DFT results

Task: estimate the rev-vdW-DF2 result for trigonal CdSc$_{2}$GeO$_{5}$ (space group P3m1, trigonal) (on the lattice of Sc2ZnGeO5).
Answer: median optical transition energy 5.798 eV

Task: estimate the rVV10 result for monoclinic SbCl$_{5}$ (space group P2$_{1}$/c, monoclinic) (at 4 GPa) (remark: without LO-TO splitting).
Answer: highest Γ-point phonon frequency 367 1/cm

Q: What does HISS give for orthorhombic CoZrSi (space group Pnma, orthorhombic) (+3% biaxial strain in the (100) plane)?
A: The volume per atom is 15.0 Å³/atom.

Task: estimate the HSE06 result for tetragonal Zn$_{2}$CoFeZr$_{8}$ (space group I4/mmm, tetragonal).
Answer: calculated band gap 0.00 eV

Task: estimate the HSE06 result for Li2InNiF8 (space group Cmmm).
Answer: calculated band gap 3.12 eV

Q: What does HSE06 give for orthorhombic Hg$_{2}$ZnMgSeTe$_{3}$ (space group Amm2, orthorhombic)?
A: The calculated band gap is 0.96 eV.

Q: What does PET-OMat-S (machine-learned potential) give for tetragonal Al$_{2}$Cu$_{4}$NbTi (space group P4/mmm, tetragonal) (+2% biaxial strain in the (001) plane, other dimensions held)?
A: The E(ε) − E(0) is 9.546 meV per atom and the avg. in-plane stress (+ = tension) is 5.247 GPa.

Task: estimate the PET-OMat-S (machine-learned potential) result for monoclinic Au$_{3}$AgPd$_{4}$Ta$_{4}$ (space group C2, monoclinic).
Answer: Hill-averaged shear modulus G$_{H}$ 69.11 GPa, VRH Young's modulus 184.1 GPa, VRH Poisson's ratio 0.332, v$_{L}$ (polycrystal) 4.214 km s⁻¹, shear sound speed (polycrystalline) 2.114 km s⁻¹ and θ$_{D}$^el 277.1 K